Task: estimate the HSE result for Rh3ZrY2(10-10) (space group P-3m1) (4.1 Å film) (remark: doubtful).
Answer: work function 3.0 eV

Task: estimate the GGA-PBEsol result for FeCrNbTa(1 1 0) (space group P4mm) (8.6 Å film).
Answer: work function 4.6 eV

Q: What does N12 give for Ga3AuLa3Ge2(10-10) (space group P-62m) (6.3 Å film)?
A: The work function is 2.3 eV.

Task: estimate the rev-vdW-DF2 result for ZnPtSr(1 0 0) (space group P4/nmm) (10.8 Å film).
Answer: work function 3.2 eV

Q: What does r²SCAN give for BiCs2F6(10-10) (space group P-3m1) (5.6 Å film)?
A: The work function is 4.9 eV.

Measurements on NbN (phase not stated) find a work function of 3.92 eV.
Task: estimate the r²SCAN result for niobium(III) nitride(1 1 0) (space group I4_1md) (4.1 Å film).
Answer: work function 2.8 eV

Q: What does optPBE-vdW give for the (11-20) surface of YNi4GaAl2 (space group R-3m) (10.0 Å film)?
A: The work function is 4.5 eV.

Task: estimate the HISS result for Sc3C(11-20) (space group R-3m) (4.9 Å film).
Answer: work function 3.3 eV

Task: estimate the r2SCAN+D3(BJ)-ATM result for AlPdY(0 0 1) (space group Pnma) (3.8 Å film).
Answer: work function 2.8 eV

Q: What does GGA-PBEsol give for Ni3Pd2Co2(0 1 0) (space group Imm2) (8.8 Å film)?
A: The work function is 4.9 eV.

Q: What does r²SCAN give for Ni5Mn(10-10) (space group P-62m) (3.7 Å film)?
A: The work function is 4.2 eV.

Q: What does r²SCAN give for Al4PtSi(10-10) (space group R-3m) (7.3 Å film)?
A: The work function is 4.4 eV.

Task: estimate the HSE result for the (100) surface of CuZn2Al (space group Pmmn) (4.3 Å film) (remark: doubtful).
Answer: work function 4.4 eV

Q: What does HISS give for a (100)-oriented slab of Zn4Ni2Y (about 10 Å thick (on the ordered crystal's own axes), with Hg for the outermost Zn)?
A: The work function is 4.4 eV.

Task: estimate the WC result for a (001)-oriented slab of SnAg5Sc6 (about 7 Å thick ({110} on the underlying cubic axes), with Cu for the outermost Ag) (remark: doubtful).
Answer: work function 2.8 eV

Q: What does HSE give for AgRhTe4(1 0 0) (space group P2/m) (5.1 Å film) (remark: doubtful)?
A: The work function is 5.0 eV.